First-principles data

Crystal  Symmetry  System  experimental value  Theory  Remark  Computed energy gap [eV]
K3LuH2F4  #12  with the lattice vectors of K3ScH2F4  -  B3PW91  -  6.12
Mo2Ni  #140  under biaxial strain of -0.8% in the (001) plane  -  DFT-r2SCAN  -  0.00
KBa2O6I  #148  -  -  revTPSS  -  3.44
CaYAg2Ga4  #38  [100] axis strained by -4.5%, remaining dimensions unchanged  -  DFT-PBEsol  -  0.00
YPd2Al  #194  under biaxial strain of +2% in the (0001) plane  -  r²SCAN+D3(BJ)  -  0.00
Zr8W  #139  under biaxial strain of -0.5% in the (001) plane  -  DFT-r2SCAN  -  0.00
Bi3AlO  #221  -  -  HSE03  -  0.00
C8H6O4S2W  #2  at 1 GPa  -  rVV10  -  1.56
langasite-type La3Ga5SnO14  -  under biaxial strain of -3% in the (0001) plane, other dimensions fixed  unstrained La3Ga5SnO14 (langasite family, P321): band gap = 4.6 eV  DFT-HSE06  -  5.50
Ti2FePdSb2  #122  at 2.5 GPa  -  DFT-r2SCAN  -  0.86
Ti3Zr3VBi2  P-62m  -  -  DFT-HSE06  -  0.00
RuPtCuAl  F-43m  -  -  DFT-HSE06  -  0.00
MgLa2SiO6  #148  under biaxial strain of -1.2% in the (0001) plane  -  SCAN  -  4.51
Ti4MoSi3  #65  at 2 GPa  -  PBEsol+DMFT  -  0.00
CsTlCd2Sb2  #164  -  -  DFT-r2SCAN  doubtful: it relaxed to a cell whose proportions differ from the given one's by over 8%  0.17
Ge6SSeTe4  #164  -  -  LC-ωPBE  -  3.84
SnBiS  C2/m  -  -  rev-vdW-DF2  -  0.00
NbV3Mo2Si2  #25  -  -  DFT-HSE06  -  0.00
NiAs-type ScTe  #194  [11-20] axis strained by -2.4%, remaining dimensions unchanged  -  DFT-HSE06  -  0.00
SrCd2Sn2  #11  with the lattice vectors of SrZn2Sn2  -  r²SCAN+SOC  -  0.00
InS  Pnnm  -1.5% uniaxial strain along [100]  unstrained InS (orthorhombic, Pnnm): band gap = 2.07 eV (4.2 K)  DD-RSH-CAM  -  2.48
Cs2CdSbH  P21/m  on the lattice of Cs2CdAsH  -  HSE12s  -  1.62
SnCdO2  #11  -  -  DFT-PBEsol  -  0.45
In3Al2BP6  #156  -  -  DFT-r2SCAN  doubtful: the gap is so narrow that the bands may be crossed or inverted  0.09